First-principles data

Task: estimate the TASK result for interstitial O near the a-Al2O3/a-InGa3Zn2O8 interface (within amorphous Al2O3, 2.9 Å off interface 2, attached to 2 O in charge state q = +2, to 3 Al in charge state q = -2) (remark: one site in one model; a metastable level in HSE06; the same calculation in HSE06 missed its lab check).
Answer: transition level above valence band of amorphous InGa3Zn2O8 (0/-1) 1.21 eV and transition level above valence band of amorphous InGa3Zn2O8 (-1/-2) 1.42 eV

Task: estimate the HSE06 result for missing O atom near the interface of amorphous HfO2 with amorphous InGa3Zn2O8 (layer: amorphous HfO2, distance from interface 1: 1.0 Å, bonded atoms: 3 Hf) (remark: one site in one model; one charge is only metastable; this method missed its lab check).
Answer: transition level above valence band of amorphous InGa3Zn2O8 (+1/0) 3.94 eV, transition level below conduction band of amorphous InGa3Zn2O8 (+1/0) -1.08 eV, transition level above valence band of amorphous HfO2 (+1/0) 3.39 eV and transition level below conduction band of amorphous HfO2 (+1/0) 2.17 eV